DFT results

compound	space group	system	theory	electronic density of states near the Fermi level (within about 0.4 eV) [states/eV per atom]
CaLa2SnN	P2/m	C substituting for N, 1 in 6	HSE06	0.331